Relaxed structures from a DFT study of AlMe2(OiPr) adsorbed on fluorinated rutile SnO2(110), with 4.7 terminal F and 4.7 bridging F per nm²

They can include metastable forms and reference structures, such as a clean host or a free molecule. Learned potentials proposed many of the starting structures, and made any amorphous part.

A slab (AlC5F24H13O85Sn48), relaxed in r2SCAN+rVV10 with the first 78 atoms held:
176
Lattice="11.7086 0 0 4.0184 10.9974 0 0 0 38" pbc="T T F"
F 2.622 1.834 5.001
F 5.241 3.667 5.001
F 7.865 5.499 5.001
F 10.487 7.33 5.001
F 13.108 9.16 5.001
F 4.019 10.996 5
F 7.162 0.92 5.77
F 9.783 2.751 5.77
F 12.404 4.586 5.769
F 3.317 6.419 5.77
F 5.939 8.251 5.77
F 8.559 10.085 5.769
Sn 11.705 0.003 6.897
Sn 2.618 1.837 6.897
Sn 5.239 3.67 6.898
Sn 7.86 5.502 6.898
Sn 10.481 7.336 6.897
Sn 13.102 9.168 6.897
O 9.626 0.186 7.003
O 4.697 1.655 7.011
O 12.247 2.019 7.004
O 7.318 3.487 7.01
O 3.159 3.853 7.006
O 9.939 5.321 7.011
O 5.781 5.686 7.006
O 12.559 7.154 7.012
O 8.402 7.519 7.005
O 3.473 8.987 7.01
O 11.023 9.352 7.005
O 6.094 10.82 7.011
Sn 5.851 0.004 7.1
Sn 8.472 1.837 7.101
Sn 11.093 3.67 7.098
Sn 13.714 5.503 7.1
Sn 4.627 7.336 7.1
Sn 7.248 9.169 7.099
O 7.161 0.921 8.353
O 9.782 2.755 8.352
O 12.402 4.587 8.352
O 3.316 6.42 8.352
O 5.937 8.254 8.352
O 8.558 10.087 8.352
O 11.704 0.006 8.982
O 2.617 1.838 8.983
O 5.239 3.671 8.984
O 7.86 5.503 8.984
O 10.481 7.336 8.983
O 13.102 9.17 8.983
Sn 1.308 0.92 10.277
Sn 3.929 2.753 10.277
Sn 6.55 4.586 10.278
Sn 9.171 6.419 10.278
Sn 11.792 8.252 10.277
Sn 14.413 10.085 10.277
O 9.217 0.771 10.363
Sn 7.162 0.921 10.416
O 5.106 1.071 10.364
O 11.839 2.604 10.364
Sn 9.783 2.753 10.415
O 7.727 2.903 10.363
O 2.751 4.437 10.364
Sn 12.404 4.586 10.414
O 10.348 4.736 10.364
O 5.373 6.27 10.362
Sn 3.317 6.42 10.415
O 12.969 6.569 10.362
O 7.994 8.103 10.363
Sn 5.938 8.252 10.415
O 3.882 8.402 10.363
O 10.614 9.936 10.362
Sn 8.559 10.085 10.415
O 6.503 10.235 10.362
O 11.706 0.004 11.594
O 2.618 1.837 11.595
O 5.239 3.671 11.595
O 7.86 5.504 11.595
O 10.482 7.336 11.595
O 13.102 9.169 11.594
O 9.773 2.746 12.449
O 12.406 4.587 12.442
O 7.158 0.916 12.456
O 3.328 6.427 12.454
O 5.933 8.251 12.459
O 8.562 10.09 12.457
Sn 11.706 0.005 13.629
Sn 2.618 1.837 13.629
Sn 5.235 3.665 13.61
Sn 13.109 9.17 13.608
O 9.652 0.157 13.679
O 4.669 1.681 13.685
O 12.271 1.986 13.683
O 7.295 3.532 13.73
Sn 11.089 3.664 13.737
O 3.178 3.82 13.668
O 9.925 5.342 13.654
Sn 7.878 5.516 13.678
Sn 13.718 5.508 13.737
O 5.812 5.649 13.737
O 12.529 7.187 13.719
Sn 10.465 7.322 13.677
O 8.422 7.494 13.66
O 3.459 9.019 13.684
O 11.048 9.307 13.739
O 6.07 10.855 13.698
Sn 8.469 1.838 13.768
Sn 4.634 7.336 13.787
Sn 7.248 9.17 13.762
Sn 9.867 10.996 13.781
O 12.414 4.569 15.025
O 7.156 0.941 15.057
O 9.806 2.742 15.058
O 3.294 6.416 15.063
O 5.949 8.263 15.078
O 8.543 10.077 15.075
O 11.708 0.021 15.706
O 2.604 1.853 15.706
O 5.168 3.652 15.662
O 13.162 9.188 15.658
O 7.946 5.559 15.765
O 10.414 7.269 15.771
Sn 6.524 4.591 16.795
Sn 11.796 8.292 16.802
O 10.645 9.965 16.944
Sn 1.319 0.911 16.951
Sn 3.912 2.748 16.973
O 7.699 2.934 16.996
O 10.347 4.754 17.043
O 5.345 6.245 16.973
O 12.934 6.59 17.044
Sn 14.424 10.101 16.964
O 9.246 0.748 17.061
Sn 7.15 0.945 17.14
O 5.063 1.106 17.067
O 11.88 2.59 17.107
Sn 9.771 2.752 17.129
O 2.727 4.393 17.133
Sn 12.394 4.593 17.056
Sn 3.301 6.436 17.142
O 3.859 8.447 17.069
O 6.491 10.253 17.084
O 8.026 8.047 17.183
Sn 5.944 8.232 17.156
Sn 8.579 10.069 17.156
Sn 9.197 6.394 17.359
F 5.235 3.691 18.226
F 13.094 9.175 18.225
F 0.009 0.024 18.3
F 2.605 1.825 18.312
F 7.552 5.403 18.282
F 10.65 7.697 18.297
F 7.171 0.937 19.045
F 9.783 2.82 19.041
F 12.113 4.737 19.074
F 3.298 6.383 19.051
F 5.891 8.199 19.068
F 8.627 10.08 19.066
O 9.549 5.989 19.517
H 7.816 7.126 19.73
Al 11.127 5.568 20.372
C 8.516 6.626 20.397
H 12.045 7.987 20.398
H 7.492 4.719 20.544
H 13.335 6.781 20.602
H 9.657 8.442 20.718
C 12.315 7.049 20.887
C 7.784 5.553 21.178
C 9.124 7.684 21.29
H 10.152 3.429 21.433
H 6.881 5.991 21.609
C 10.896 4.161 21.741
H 8.309 8.183 21.817
H 11.868 3.674 21.85
H 8.399 5.17 21.992
H 12.292 7.215 21.967
H 9.788 7.257 22.046
H 10.621 4.61 22.697

A slab (AlC5F24H13O85Sn48), relaxed in r2SCAN+rVV10 with the first 78 atoms held:
176
Lattice="11.7086 0 0 4.0184 10.9974 0 0 0 38" pbc="T T F"
F 2.622 1.834 5.001
F 5.241 3.667 5.001
F 7.865 5.499 5.001
F 10.487 7.33 5.001
F 13.108 9.16 5.001
F 4.019 10.996 5
F 7.162 0.92 5.77
F 9.783 2.751 5.77
F 12.404 4.586 5.769
F 3.317 6.419 5.77
F 5.939 8.251 5.77
F 8.559 10.085 5.769
Sn 11.705 0.003 6.897
Sn 2.618 1.837 6.897
Sn 5.239 3.67 6.898
Sn 7.86 5.502 6.898
Sn 10.481 7.336 6.897
Sn 13.102 9.168 6.897
O 9.626 0.186 7.003
O 4.697 1.655 7.011
O 12.247 2.019 7.004
O 7.318 3.487 7.01
O 3.159 3.853 7.006
O 9.939 5.321 7.011
O 5.781 5.686 7.006
O 12.559 7.154 7.012
O 8.402 7.519 7.005
O 3.473 8.987 7.01
O 11.023 9.352 7.005
O 6.094 10.82 7.011
Sn 5.851 0.004 7.1
Sn 8.472 1.837 7.101
Sn 11.093 3.67 7.098
Sn 13.714 5.503 7.1
Sn 4.627 7.336 7.1
Sn 7.248 9.169 7.099
O 7.161 0.921 8.353
O 9.782 2.755 8.352
O 12.402 4.587 8.352
O 3.316 6.42 8.352
O 5.937 8.254 8.352
O 8.558 10.087 8.352
O 11.704 0.006 8.982
O 2.617 1.838 8.983
O 5.239 3.671 8.984
O 7.86 5.503 8.984
O 10.481 7.336 8.983
O 13.102 9.17 8.983
Sn 1.308 0.92 10.277
Sn 3.929 2.753 10.277
Sn 6.55 4.586 10.278
Sn 9.171 6.419 10.278
Sn 11.792 8.252 10.277
Sn 14.413 10.085 10.277
O 9.217 0.771 10.363
Sn 7.162 0.921 10.416
O 5.106 1.071 10.364
O 11.839 2.604 10.364
Sn 9.783 2.753 10.415
O 7.727 2.903 10.363
O 2.751 4.437 10.364
Sn 12.404 4.586 10.414
O 10.348 4.736 10.364
O 5.373 6.27 10.362
Sn 3.317 6.42 10.415
O 12.969 6.569 10.362
O 7.994 8.103 10.363
Sn 5.938 8.252 10.415
O 3.882 8.402 10.363
O 10.614 9.936 10.362
Sn 8.559 10.085 10.415
O 6.503 10.235 10.362
O 11.706 0.004 11.594
O 2.618 1.837 11.595
O 5.239 3.671 11.595
O 7.86 5.504 11.595
O 10.482 7.336 11.595
O 13.102 9.169 11.594
O 7.17 0.928 12.46
O 9.782 2.753 12.464
O 12.405 4.588 12.462
O 3.315 6.421 12.464
O 5.927 8.248 12.459
O 8.557 10.087 12.451
Sn 11.705 0.005 13.63
Sn 2.618 1.838 13.629
Sn 5.238 3.671 13.628
Sn 7.863 5.506 13.637
Sn 10.477 7.334 13.634
Sn 13.103 9.17 13.626
Sn 5.857 0.009 13.747
O 9.649 0.156 13.705
O 4.675 1.687 13.698
O 12.271 1.986 13.707
O 7.295 3.523 13.716
O 3.183 3.819 13.705
O 9.916 5.354 13.7
O 5.806 5.652 13.714
O 12.534 7.189 13.717
O 8.422 7.489 13.688
O 3.45 9.021 13.706
Sn 7.24 9.165 13.748
O 11.045 9.319 13.702
O 6.071 10.852 13.7
Sn 8.475 1.841 13.783
Sn 11.094 3.671 13.773
Sn 13.713 5.503 13.778
Sn 4.624 7.335 13.782
O 8.56 10.084 15.042
O 7.152 0.913 15.084
O 9.785 2.756 15.086
O 12.402 4.585 15.083
O 3.32 6.415 15.085
O 5.945 8.259 15.084
O 0.004 0 15.71
O 2.626 1.829 15.709
O 5.236 3.653 15.706
O 7.87 5.529 15.719
O 10.453 7.342 15.716
O 13.097 9.189 15.702
Sn 6.548 4.586 16.93
Sn 11.799 8.248 16.926
Sn 1.305 0.929 16.952
Sn 3.923 2.755 16.961
Sn 9.17 6.426 17.014
Sn 14.414 10.088 16.958
O 9.237 0.738 17.083
O 5.063 1.079 17.117
O 11.858 2.575 17.077
O 7.699 2.928 17.063
O 2.775 4.403 17.076
O 10.324 4.774 17.094
O 5.399 6.244 17.083
O 12.954 6.6 17.056
O 8.021 8.093 17.11
O 3.858 8.437 17.068
O 10.613 9.898 17.106
Sn 8.558 10.085 17.073
O 6.506 10.28 17.092
Sn 7.163 0.922 17.16
Sn 9.78 2.758 17.162
Sn 12.404 4.59 17.163
Sn 3.317 6.418 17.164
Sn 5.929 8.256 17.161
F 0.01 0.002 18.297
F 2.614 1.834 18.305
F 5.245 3.662 18.288
F 7.839 5.464 18.291
F 10.537 7.354 18.298
F 13.092 9.171 18.288
F 7.11 0.9 19.071
F 9.757 2.747 19.07
F 12.413 4.589 19.069
F 3.322 6.434 19.07
F 5.932 8.354 19.071
F 8.529 10.02 19.114
H 9.766 5.004 20.035
O 8.602 7.438 20.244
H 11.312 9.241 20.391
H 7.286 5.088 20.614
Al 8.802 9.122 20.657
H 10.881 6.168 20.779
C 9.975 5.583 20.935
C 10.655 9.563 21.204
C 8.795 6.485 21.279
H 10.744 10.642 21.333
H 6.402 9.55 21.374
C 7.509 5.7 21.489
H 10.152 4.874 21.746
H 6.672 6.378 21.659
C 7.352 9.783 21.855
H 7.476 10.858 21.989
H 10.935 9.046 22.123
H 9.041 7.011 22.22
H 7.616 5.038 22.35
H 7.438 9.269 22.812

A slab (AlC5F24H13O85Sn48), relaxed in r2SCAN+rVV10 with the first 78 atoms held:
176
Lattice="11.7086 0 0 4.0184 10.9974 0 0 0 38" pbc="T T F"
F 2.622 1.834 5.001
F 5.241 3.667 5.001
F 7.865 5.499 5.001
F 10.487 7.33 5.001
F 13.108 9.16 5.001
F 4.019 10.996 5
F 7.162 0.92 5.77
F 9.783 2.751 5.77
F 12.404 4.586 5.769
F 3.317 6.419 5.77
F 5.939 8.251 5.77
F 8.559 10.085 5.769
Sn 11.705 0.003 6.897
Sn 2.618 1.837 6.897
Sn 5.239 3.67 6.898
Sn 7.86 5.502 6.898
Sn 10.481 7.336 6.897
Sn 13.102 9.168 6.897
O 9.626 0.186 7.003
O 4.697 1.655 7.011
O 12.247 2.019 7.004
O 7.318 3.487 7.01
O 3.159 3.853 7.006
O 9.939 5.321 7.011
O 5.781 5.686 7.006
O 12.559 7.154 7.012
O 8.402 7.519 7.005
O 3.473 8.987 7.01
O 11.023 9.352 7.005
O 6.094 10.82 7.011
Sn 5.851 0.004 7.1
Sn 8.472 1.837 7.101
Sn 11.093 3.67 7.098
Sn 13.714 5.503 7.1
Sn 4.627 7.336 7.1
Sn 7.248 9.169 7.099
O 7.161 0.921 8.353
O 9.782 2.755 8.352
O 12.402 4.587 8.352
O 3.316 6.42 8.352
O 5.937 8.254 8.352
O 8.558 10.087 8.352
O 11.704 0.006 8.982
O 2.617 1.838 8.983
O 5.239 3.671 8.984
O 7.86 5.503 8.984
O 10.481 7.336 8.983
O 13.102 9.17 8.983
Sn 1.308 0.92 10.277
Sn 3.929 2.753 10.277
Sn 6.55 4.586 10.278
Sn 9.171 6.419 10.278
Sn 11.792 8.252 10.277
Sn 14.413 10.085 10.277
O 9.217 0.771 10.363
Sn 7.162 0.921 10.416
O 5.106 1.071 10.364
O 11.839 2.604 10.364
Sn 9.783 2.753 10.415
O 7.727 2.903 10.363
O 2.751 4.437 10.364
Sn 12.404 4.586 10.414
O 10.348 4.736 10.364
O 5.373 6.27 10.362
Sn 3.317 6.42 10.415
O 12.969 6.569 10.362
O 7.994 8.103 10.363
Sn 5.938 8.252 10.415
O 3.882 8.402 10.363
O 10.614 9.936 10.362
Sn 8.559 10.085 10.415
O 6.503 10.235 10.362
O 11.706 0.004 11.594
O 2.618 1.837 11.595
O 5.239 3.671 11.595
O 7.86 5.504 11.595
O 10.482 7.336 11.595
O 13.102 9.169 11.594
O 12.402 4.587 12.438
O 3.329 6.428 12.447
O 7.169 0.919 12.458
O 9.77 2.743 12.45
O 5.943 8.255 12.457
O 8.557 10.076 12.457
Sn 11.705 0.003 13.612
Sn 7.862 5.504 13.613
Sn 10.483 7.333 13.627
Sn 13.104 9.168 13.627
O 9.646 0.153 13.687
O 4.679 1.679 13.662
Sn 2.637 1.848 13.684
O 12.283 1.986 13.716
O 7.286 3.519 13.735
Sn 5.222 3.656 13.684
Sn 11.089 3.662 13.728
O 3.176 3.829 13.66
O 9.92 5.35 13.667
Sn 2.014 5.509 13.73
O 5.803 5.639 13.729
O 12.539 7.185 13.677
O 8.43 7.487 13.688
O 3.451 9.017 13.679
O 11.049 9.313 13.697
O 6.076 10.861 13.735
Sn 5.851 -0.001 13.758
Sn 8.467 1.834 13.784
Sn 4.633 7.336 13.768
Sn 7.252 9.17 13.782
O 12.395 4.601 15.008
O 7.147 0.912 15.07
O 9.808 2.755 15.055
O 3.299 6.425 15.054
O 5.944 8.23 15.062
O 8.571 10.095 15.074
O 7.914 5.509 15.666
O 10.495 7.315 15.699
O 13.109 9.148 15.698
O 15.693 10.981 15.663
O 2.698 1.897 15.787
O 5.15 3.612 15.782
Sn 1.321 0.884 16.831
Sn 6.573 4.566 16.822
Sn 11.785 8.259 16.942
O 9.255 0.723 17.027
O 11.886 2.583 17.043
O 7.762 2.917 16.977
O 2.74 4.419 17.049
Sn 12.403 4.587 17.029
O 5.396 6.219 17.025
Sn 9.184 6.418 16.96
O 8.032 8.055 17.044
Sn 14.415 10.068 16.952
O 6.481 10.207 16.981
Sn 7.165 0.93 17.141
Sn 9.807 2.727 17.134
O 10.361 4.77 17.1
Sn 3.323 6.42 17.123
O 12.929 6.586 17.074
Sn 5.953 8.219 17.146
O 3.863 8.422 17.051
O 10.633 9.91 17.054
O 5.079 1.114 17.207
Sn 8.548 10.09 17.154
Sn 3.903 2.784 17.39
F 0.009 0.001 18.232
F 7.868 5.473 18.232
F 2.475 1.517 18.334
F 5.575 3.67 18.31
F 10.496 7.337 18.297
F 13.1 9.147 18.286
F 7.332 0.896 19.043
F 9.837 2.771 19.043
F 3.277 6.414 19.036
F 12.536 4.537 19.051
F 5.933 8.212 19.051
F 8.548 9.977 19.058
O 3.444 3.428 19.517
H 5.472 1.511 19.832
H 11.861 1.961 20.14
Al 1.854 3.815 20.362
H 3.918 0.926 20.461
H 6.237 3.88 20.488
C 4.733 1.629 20.621
C 4.241 3.048 20.709
H 4.966 5.083 20.798
C 0.91 2.178 20.9
H 1.578 1.318 20.986
C 5.312 4.075 21.027
H 2.608 6.089 21.337
H 3.519 3.074 21.544
H 5.237 1.363 21.552
C 1.946 5.292 21.671
H 12.096 2.307 21.85
H 12.643 5.69 21.787
H 5.537 4.024 22.095
H 2.279 4.911 22.639

A slab (AlC5F24H13O85Sn48), relaxed in r2SCAN+rVV10 with the first 78 atoms held:
176
Lattice="11.7086 0 0 4.0184 10.9974 0 0 0 38" pbc="T T F"
F 2.622 1.834 5.001
F 5.241 3.667 5.001
F 7.865 5.499 5.001
F 10.487 7.33 5.001
F 13.108 9.16 5.001
F 4.019 10.996 5
F 7.162 0.92 5.77
F 9.783 2.751 5.77
F 12.404 4.586 5.769
F 3.317 6.419 5.77
F 5.939 8.251 5.77
F 8.559 10.085 5.769
Sn 11.705 0.003 6.897
Sn 2.618 1.837 6.897
Sn 5.239 3.67 6.898
Sn 7.86 5.502 6.898
Sn 10.481 7.336 6.897
Sn 13.102 9.168 6.897
O 9.626 0.186 7.003
O 4.697 1.655 7.011
O 12.247 2.019 7.004
O 7.318 3.487 7.01
O 3.159 3.853 7.006
O 9.939 5.321 7.011
O 5.781 5.686 7.006
O 12.559 7.154 7.012
O 8.402 7.519 7.005
O 3.473 8.987 7.01
O 11.023 9.352 7.005
O 6.094 10.82 7.011
Sn 5.851 0.004 7.1
Sn 8.472 1.837 7.101
Sn 11.093 3.67 7.098
Sn 13.714 5.503 7.1
Sn 4.627 7.336 7.1
Sn 7.248 9.169 7.099
O 7.161 0.921 8.353
O 9.782 2.755 8.352
O 12.402 4.587 8.352
O 3.316 6.42 8.352
O 5.937 8.254 8.352
O 8.558 10.087 8.352
O 11.704 0.006 8.982
O 2.617 1.838 8.983
O 5.239 3.671 8.984
O 7.86 5.503 8.984
O 10.481 7.336 8.983
O 13.102 9.17 8.983
Sn 1.308 0.92 10.277
Sn 3.929 2.753 10.277
Sn 6.55 4.586 10.278
Sn 9.171 6.419 10.278
Sn 11.792 8.252 10.277
Sn 14.413 10.085 10.277
O 9.217 0.771 10.363
Sn 7.162 0.921 10.416
O 5.106 1.071 10.364
O 11.839 2.604 10.364
Sn 9.783 2.753 10.415
O 7.727 2.903 10.363
O 2.751 4.437 10.364
Sn 12.404 4.586 10.414
O 10.348 4.736 10.364
O 5.373 6.27 10.362
Sn 3.317 6.42 10.415
O 12.969 6.569 10.362
O 7.994 8.103 10.363
Sn 5.938 8.252 10.415
O 3.882 8.402 10.363
O 10.614 9.936 10.362
Sn 8.559 10.085 10.415
O 6.503 10.235 10.362
O 11.706 0.004 11.594
O 2.618 1.837 11.595
O 5.239 3.671 11.595
O 7.86 5.504 11.595
O 10.482 7.336 11.595
O 13.102 9.169 11.594
O 7.164 0.92 12.439
O 8.547 10.076 12.447
O 9.796 2.763 12.45
O 12.397 4.589 12.457
O 3.319 6.429 12.456
O 5.933 8.249 12.457
Sn 11.704 0.003 13.612
Sn 7.861 5.504 13.613
Sn 10.48 7.337 13.628
Sn 13.102 9.172 13.626
O 9.646 0.157 13.666
O 4.682 1.678 13.659
Sn 8.477 1.845 13.729
Sn 2.636 1.851 13.684
O 12.28 1.988 13.735
O 7.283 3.521 13.716
Sn 5.221 3.659 13.684
O 3.178 3.829 13.662
O 9.92 5.354 13.687
O 5.8 5.643 13.736
O 12.535 7.191 13.697
O 8.424 7.488 13.68
O 3.446 9.017 13.686
O 11.045 9.319 13.678
O 6.073 10.865 13.728
Sn 9.862 10.995 13.73
Sn 11.099 3.673 13.783
Sn 13.715 5.507 13.758
Sn 4.624 7.334 13.782
Sn 7.243 9.169 13.768
O 7.171 0.906 15.009
O 9.758 2.753 15.055
O 12.419 4.595 15.07
O 3.304 6.409 15.073
O 5.931 8.275 15.062
O 8.576 10.08 15.055
O 7.892 5.522 15.664
O 10.475 7.356 15.698
O 13.089 9.189 15.698
O 15.671 10.994 15.665
O 2.708 1.894 15.781
O 5.16 3.609 15.787
Sn 1.285 0.941 16.82
Sn 6.537 4.623 16.832
Sn 11.8 8.245 16.942
Sn 7.164 0.92 17.03
O 5.118 1.087 17.049
O 11.805 2.589 16.976
O 7.68 2.923 17.044
O 10.311 4.784 17.029
O 5.395 6.298 16.98
Sn 9.169 6.436 16.953
O 3.844 8.449 17.043
Sn 14.401 10.087 16.96
O 6.48 10.285 17.026
O 9.205 0.737 17.099
Sn 9.76 2.779 17.134
Sn 12.402 4.577 17.141
O 12.952 6.594 17.054
O 8.013 8.082 17.051
Sn 5.923 8.285 17.146
O 10.656 9.918 17.074
Sn 8.553 10.084 17.123
O 2.779 4.393 17.206
Sn 3.328 6.414 17.153
Sn 3.955 2.723 17.389
F 11.699 0.035 18.231
F 7.848 5.506 18.232
F 2.282 1.836 18.308
F 5.38 3.992 18.333
F 10.485 7.357 18.286
F 13.089 9.168 18.296
F 9.731 2.734 19.043
F 12.239 4.607 19.043
F 8.598 10.091 19.036
F 7.03 0.968 19.051
F 3.328 6.527 19.057
F 5.943 8.291 19.051
O 4.414 2.078 19.515
H 2.405 4.013 19.832
H 7.701 3.549 20.129
Al 6.003 1.691 20.36
H 1.613 1.65 20.483
H 3.964 4.579 20.466
C 3.141 3.884 20.623
C 3.617 2.46 20.707
H 2.873 0.431 20.782
C 6.95 3.328 20.895
C 2.537 1.441 21.02
H 6.282 4.186 20.991
H 9.246 10.427 21.338
H 4.338 2.423 21.544
H 2.639 4.154 21.554
C 5.902 0.217 21.671
H 7.483 3.197 21.84
H 10.926 10.802 21.784
H 2.313 1.486 22.087
H 5.576 0.602 22.639

A slab (AlC5F24H13O85Sn48), relaxed in r2SCAN+rVV10 with the first 78 atoms held:
176
Lattice="11.7086 0 0 4.0184 10.9974 0 0 0 38" pbc="T T F"
F 2.622 1.834 5.001
F 5.241 3.667 5.001
F 7.865 5.499 5.001
F 10.487 7.33 5.001
F 13.108 9.16 5.001
F 4.019 10.996 5
F 7.162 0.92 5.77
F 9.783 2.751 5.77
F 12.404 4.586 5.769
F 3.317 6.419 5.77
F 5.939 8.251 5.77
F 8.559 10.085 5.769
Sn 11.705 0.003 6.897
Sn 2.618 1.837 6.897
Sn 5.239 3.67 6.898
Sn 7.86 5.502 6.898
Sn 10.481 7.336 6.897
Sn 13.102 9.168 6.897
O 9.626 0.186 7.003
O 4.697 1.655 7.011
O 12.247 2.019 7.004
O 7.318 3.487 7.01
O 3.159 3.853 7.006
O 9.939 5.321 7.011
O 5.781 5.686 7.006
O 12.559 7.154 7.012
O 8.402 7.519 7.005
O 3.473 8.987 7.01
O 11.023 9.352 7.005
O 6.094 10.82 7.011
Sn 5.851 0.004 7.1
Sn 8.472 1.837 7.101
Sn 11.093 3.67 7.098
Sn 13.714 5.503 7.1
Sn 4.627 7.336 7.1
Sn 7.248 9.169 7.099
O 7.161 0.921 8.353
O 9.782 2.755 8.352
O 12.402 4.587 8.352
O 3.316 6.42 8.352
O 5.937 8.254 8.352
O 8.558 10.087 8.352
O 11.704 0.006 8.982
O 2.617 1.838 8.983
O 5.239 3.671 8.984
O 7.86 5.503 8.984
O 10.481 7.336 8.983
O 13.102 9.17 8.983
Sn 1.308 0.92 10.277
Sn 3.929 2.753 10.277
Sn 6.55 4.586 10.278
Sn 9.171 6.419 10.278
Sn 11.792 8.252 10.277
Sn 14.413 10.085 10.277
O 9.217 0.771 10.363
Sn 7.162 0.921 10.416
O 5.106 1.071 10.364
O 11.839 2.604 10.364
Sn 9.783 2.753 10.415
O 7.727 2.903 10.363
O 2.751 4.437 10.364
Sn 12.404 4.586 10.414
O 10.348 4.736 10.364
O 5.373 6.27 10.362
Sn 3.317 6.42 10.415
O 12.969 6.569 10.362
O 7.994 8.103 10.363
Sn 5.938 8.252 10.415
O 3.882 8.402 10.363
O 10.614 9.936 10.362
Sn 8.559 10.085 10.415
O 6.503 10.235 10.362
O 11.706 0.004 11.594
O 2.618 1.837 11.595
O 5.239 3.671 11.595
O 7.86 5.504 11.595
O 10.482 7.336 11.595
O 13.102 9.169 11.594
O 7.15 0.902 12.454
O 9.804 2.758 12.453
O 12.424 4.591 12.469
O 3.322 6.414 12.473
O 5.942 8.245 12.473
O 8.549 10.068 12.47
Sn 0 0.001 13.631
Sn 2.618 1.836 13.633
Sn 5.246 3.665 13.631
Sn 7.863 5.495 13.631
Sn 10.484 7.335 13.632
Sn 13.105 9.165 13.631
O 9.648 0.157 13.718
O 4.677 1.683 13.72
Sn 8.475 1.833 13.697
O 12.267 1.988 13.736
O 7.302 3.51 13.688
O 9.92 5.35 13.722
O 12.539 7.186 13.733
O 3.449 9.021 13.737
O 11.047 9.323 13.736
O 6.072 10.851 13.734
Sn 11.111 3.683 13.756
O 3.194 3.816 13.758
Sn 2.015 5.504 13.797
O 5.81 5.644 13.759
Sn 4.629 7.333 13.784
O 8.426 7.474 13.758
Sn 7.245 9.161 13.796
Sn 9.852 10.99 13.758
O 7.168 0.964 15.066
O 9.741 2.763 15.063
O 12.393 4.577 15.118
O 3.318 6.424 15.111
O 5.934 8.252 15.109
O 8.572 10.092 15.119
O 11.681 0.038 15.735
O 2.633 1.815 15.731
O 5.324 3.594 15.745
O 7.9 5.396 15.745
O 10.499 7.316 15.73
O 13.08 9.204 15.735
Sn 1.33 0.895 16.979
Sn 3.936 2.741 16.969
Sn 6.518 4.628 16.996
Sn 9.18 6.408 16.963
Sn 11.809 8.223 16.981
Sn 14.429 10.064 16.974
Sn 7.157 0.839 17.067
Sn 9.864 2.73 17.062
O 2.789 4.397 17.091
O 5.386 6.251 17.098
O 12.958 6.588 17.122
O 8.019 8.052 17.087
O 3.866 8.428 17.112
O 6.49 10.251 17.123
O 9.224 0.764 17.177
O 5.131 1.091 17.179
O 11.873 2.551 17.169
Sn 12.434 4.585 17.199
O 10.319 4.72 17.175
Sn 3.318 6.418 17.189
Sn 5.939 8.25 17.186
O 10.655 9.886 17.171
Sn 8.552 10.056 17.199
O 7.704 2.94 17.545
F 11.697 0.007 18.333
F 2.637 1.821 18.326
F 5.207 3.678 18.337
F 7.863 5.533 18.339
F 10.487 7.31 18.326
F 13.104 9.179 18.334
F 12.376 4.536 19.11
F 3.326 6.399 19.099
F 5.969 8.227 19.097
F 8.616 10.081 19.111
F 7.306 1.07 19.217
F 9.608 2.68 19.216
Al 7.886 2.692 19.436
H 9.7 0.116 20.152
H 5.865 6.07 20.347
O 7.11 3.674 20.475
H 8.36 6.078 20.777
H 4.848 4.831 21.102
C 5.726 5.461 21.243
C 13.761 10.986 21.235
C 6.956 4.624 21.525
H 13.297 10.027 21.466
H 14.814 10.925 21.509
H 7.98 1.183 21.714
H 9.511 2.096 21.736
C 8.214 5.461 21.665
H 9.094 4.831 21.809
C 9.046 1.132 21.96
H 5.533 6.141 22.075
H 6.804 4.045 22.444
H 8.128 6.127 22.525
H 9.098 1.01 23.043
